rev-vdW-DF2//r2SCAN+rVV10 run on clean (110) facet of W, reaction [C4H11O3Si]* + Mo(CO)6 → [C4H11O3Si]Mo(CO)5* + CO at a full inhibitor layer of butyltrihydroxysilane (bound by Si(nBu)(OH)3 → SiC4H11O3* + ½ H2; 5.4 per nm²), less one molecule per cell,, 1.48 nm² periodic slab model (remark: not checked against measurements; from a constrained structure, not a true saddle; the reference layer relaxed to a lower form; the top may be a constrained point on the way into the layer) finished: ETS relative to the separated reactants = 2.48 eV
HSE06-D3(BJ)//r2SCAN+rVV10 run on OH-terminated amorphous Al₂O₃ (7.2 OH nm⁻²), reaction O-H* + MoF6 → O-MoF5* + HF at a full inhibitor layer of (dimethylamino)trimethylsilane (bound by SiMe3(NMe2) + H* → SiC3H9* + C2H7N; 2.7 per nm²), less one molecule per cell,, 1.11 nm² periodic slab model (remark: not checked against measurements; one patch of a glass that a learned potential made; the slab has a lower form) finished: ETS relative to the separated reactants = -0.21 eV, activation barrier from the adsorbed state = 0.71 eV, TS energy on the inhibited surface relative to that on the uninhibited surface, each at its best site = 1.06 eV, final-state energy with products adsorbed, relative to reactants at infinite separation = -1.69 eV, reaction energy to the fully separated products, referenced to the separated reactants = -1.36 eV
rev-vdW-DF2//r2SCAN+rVV10 run on OH-terminated amorphous SiO₂ (4.1 OH nm⁻²), reaction O-H* + MoCp2H2 → O-MoH(C5H5)2* + H2 (MoCp2H2 = bis(cyclopentadienyl)dihydridomolybdenum) at a full inhibitor layer of (dimethylamino)trimethylsilane (bound by SiMe3(NMe2) + H* → SiC3H9* + C2H7N; 2.8 per nm²), 1.45 nm² periodic slab model (remark: not checked against measurements; from a constrained structure, not a true saddle; one patch of a glass that a learned potential made; the slab has a lower form) finished: ETS relative to the separated reactants = 3.17 eV, activation barrier from the adsorbed state = 3.69 eV, TS energy on the inhibited surface relative to that on the uninhibited surface, each at its best site = 2.96 eV
rev-vdW-DF2//r2SCAN+rVV10 run on clean (0001) facet of Ru, reaction Ru(dmbd)(CO)3 → Ru(dmbd)(CO)2* + CO* (Ru(dmbd)(CO)3 = tricarbonyl(2,3-dimethylbutadiene)ruthenium) at a full inhibitor layer of aniline (bound by aniline → C6H6N* + ½ H2; 1.9 per nm²), 1.57 nm² periodic slab model (remark: not checked against measurements; the top may be a constrained point on the way into the layer) finished: ETS relative to the separated reactants = -0.26 eV
r2SCAN+rVV10 run on TiN (100), bare, reaction [C4H4N]* + MoO2Cl2 → Cl* + [C4H4N]MoO2Cl* at a full inhibitor layer of pyrrole (bound by pyrrole → C4H4N* + ½ H2; 3.9 per nm²), 1.78 nm² periodic slab model (remark: not checked against measurements; its electronic state is in doubt; other bonds change too) finished: ETS relative to the separated reactants = -1.46 eV, activation barrier from the adsorbed state = 0.95 eV
rev-vdW-DF2//r2SCAN+rVV10 run on amorphous Si₃N₄ film surface with NH₂ and NH site densities of 4.3 and 4.3 nm⁻², respectively, reaction RuO4 → RuO4* (in which the surface's Si-N bond parts) at a full inhibitor layer of HCOOH (bound by HCOOH + NH2* → CHO2* + NH3; 4.3 per nm²), less one molecule per cell,, 1.16 nm² periodic slab model (remark: not checked against measurements; a higher saddle may lie on the way; from a constrained structure, not a true saddle; its edge-sharing tetrahedra may be unusually reactive; one patch of a glass that a learned potential made; the slab has a lower form) finished: ETS relative to the separated reactants = 2.05 eV, activation barrier from the adsorbed state = 2.57 eV, TS energy on the inhibited surface relative to that on the uninhibited surface, each at its best site = 1.73 eV
r2SCAN on r2SCAN+rVV10 geometries run on organosilicate glass (SiCOH) with one methyl group to each Si (modelled as Si22C22O33H66), reaction Si-O + H2O → Si-OH + H-O of one molecule with one Si-O bond, lowest found in a search over such bonds (remark: barely checked against measurements; the glass is a bond-switching model; probably about 0.2 eV too low, to judge by coupled cluster on molecules) finished: TS energy (relative to the isolated molecule and bare glass) = 1.19 eV
HSE06-D3(BJ)//r2SCAN+rVV10 run on OH-terminated amorphous HfO₂ (6.7 OH nm⁻²), reaction O-H* + Hf(OtBu)4 → O-Hf(OtBu)3* + tBuOH (Hf(OtBu)4 = tetrakis(tert-butoxo)hafnium) at a full inhibitor layer of trimethoxy(propyl)silane (bound by Si(nPr)(OMe)3 + H* → SiC5H13O2* + CH4O; 2.5 per nm²), 1.19 nm² periodic slab model (remark: not checked against measurements; from a constrained structure, not a true saddle; one patch of a glass that a learned potential made) finished: ETS relative to the separated reactants = 3.71 eV, TS energy on the inhibited surface relative to that on the uninhibited surface, each at its best site = 5.84 eV
optB88-vdW//r2SCAN+rVV10 run on bare Mo(110), reaction MoO2(acac)2 → MoO(acac)2* + O* (MoO2(acac)2 = bis(acetylacetonato)dioxomolybdenum) at a full inhibitor layer of aniline (bound by aniline → C6H6N* + ½ H2; 2.6 per nm²), 1.54 nm² cell (remark: not checked against measurements; from a constrained structure, not a true saddle) finished: ETS relative to the separated reactants = -0.25 eV, activation barrier from the adsorbed state = 1.09 eV, TS energy on the inhibited surface relative to that on the uninhibited surface, each at its best site = 5.41 eV
r2SCAN on r2SCAN+rVV10 geometries run on hydrogenated a-SiCN containing 39 atom % H (Si₃₆N₂₂C₂₈H₅₄ supercell), reaction Si-C + H2O → Si-OH + H-C of one molecule with one Si-C bond, local environment of one typical 1.85 Å bond: 1 H, 1 N and 2 C around the attacked Si, 1 H and 3 Si around the departing C, with angles of 106°, 110° and 116° to the bond at the latter (remark: barely checked against measurements; the glass is a bond-switching model; probably about 0.2 eV too low, to judge by coupled cluster on molecules) finished: TS energy (relative to the isolated molecule and bare glass) = 2.58 eV, activation barrier ΔE‡ referenced to the molecule's most stable precursor state at the bond = 3.06 eV
r2SCAN+rVV10 run on clean (111) facet of Cu, reaction [C4H9S]* + HfCp(NMe2)3 → NMe2* + [C4H9S]Hf(C5H5)(NMe2)2* (HfCp(NMe2)3 = (cyclopentadienyl)tris(dimethylamido)hafnium) at a full inhibitor layer of diethyl sulfide (bound by Et2S → C4H9S* + ½ H2; 2.7 per nm²), less one molecule per cell,, 1.48 nm² periodic slab model (remark: not checked against measurements; an unconfirmed saddle) finished: ETS relative to the separated reactants = 1.01 eV, activation barrier from the adsorbed state = 2.00 eV
r2SCAN+rVV10 run on OH-terminated amorphous TiO₂ (4.1 OH nm⁻²), reaction [C4H9O3P]H* + MoCl5 → [C4H9O3P]MoCl4* + HCl at a full inhibitor layer of butylphosphonic acid (bound by BuPO3H2 + OH* → PC4H10O3* + H2O; 3.4 per nm²), 1.46 nm² periodic slab model (remark: not checked against measurements; from a constrained structure, not a true saddle; one patch of a glass that a learned potential made; the products lie above the transition state) finished: ETS relative to the separated reactants = -0.30 eV